Computed values

* one Ag atom on free-standing monolayer 1H-WS2 with O in place of one S of the upper face: r2SCAN+rVV10 (remark: this method missed its lab check) binding energy (at its deepest site, against the free atom, positive if bound) 0.75 eV, energy relative to the free atom (at the transition state for passing through) 6.36 eV, energy relative to bulk Ag (at its deepest site) 2.42 eV, energy relative to bulk Ag (at the transition state for passing through) 9.53 eV, energy relative to an adatom on the pristine sheet (at its deepest site) -0.04 eV, energy relative to an adatom on the pristine sheet (at the transition state for passing through) 7.07 eV
* a-InGaZnO₄ cooled at a rate of 3 × 10¹² K/s, O atom (bonded to 1 Ga and 3 Zn; 3.46 Å from the defect) at an O vacancy holding two H (charge +2; as one H on metal and a hydroxyl; the missing O was bonded to 2 In and 1 Zn; nearest metals In at 2.1 Å, Zn at 2.1 Å, In at 2.2 Å, Ga at 2.9 Å and Zn at 3.4 Å): LAK on r2SCAN geometries (remark: such values missed their lab check; a learned potential made the glass; the sign means little, as η is near 1) quadrupole coupling C_Q of ¹⁷O 3.53 MHz